zinc selenide (space group No. 59) was studied in hybrid DFT (HSE06), where its lattice constant a equals 4.033 Å, its lattice constant b equals 12.43 Å, its lattice constant c equals 6.031 Å, its density equals 4.756 g/cm³, its mean distance to the nearest neighbour equals 2.454 Å and its shortest distance between two atoms equals 2.444 Å. Measurements on ZnSe (F-43m) find a density of 5.27 g/cm³ (300 K).